DFT (r2SCAN) gives Pt3Ba8Si43 (R32, rhombohedral) an electronic density of states N(EF) with SO coupling of 0.23 per eV per atom. DFT (r2SCAN) gives ZnVY2N (P4/mmm, tetragonal) an elastic constant C11 of 200 GPa, an elastic constant C12 of 22.9 GPa, an elastic constant C13 of 57.3 GPa, an elastic constant C33 of 274 GPa, an elastic constant C44 of 68.5 GPa and an elastic constant C66 of 42.5 GPa. DFT (r2SCAN) gives orthorhombic HfCaO3 a formation energy per atom of -3.65 eV atom⁻¹. As measured, it has a formation enthalpy of -433 kcal/mol (298 K). r2SCAN+rVV10 gives YSmO2Br2 (P4mm, tetragonal) a formation energy per atom of -3.26 eV atom⁻¹. hybrid DFT (HSE06) predicts that RhZnTlF6 (Imma, orthorhombic) has a calculated smallest direct band-gap energy Eg,dir of 3.67 eV, a calculated band gap in the presence of spin-orbit coupling of 3.59 eV and a calculated smallest same-k valence-to-conduction gap with SOC of 3.63 eV. DFT (r2SCAN) predicts that YBaSi2 (Cmcm, orthorhombic) has a mean atomic volume of 27.1 Å³ per atom. DFT (r2SCAN) gives Ga4Pt3Sr2Ge (P-4m2, tetragonal) a Sr 4d contribution to N(EF) in states per eV per Sr atom of 0.46, a Pt 5d contribution to N(EF) in states per eV per Pt atom of 0.28, a Ga 4s contribution to N(EF) in states per eV per Ga atom of 0.064, a Ga 4p contribution to N(EF) in states per eV per Ga atom of 0.49, a Ge 4s contribution to N(EF) in states per eV per Ge atom of 0.086 and a Ge 4p contribution to N(EF) in states per eV per Ge atom of 0.27. DFT (r2SCAN) gives Ga2AuSc5 (I4/mcm, tetragonal) a worst-axis ρ0λ of 50.3 ×10⁻¹⁶ Ω m².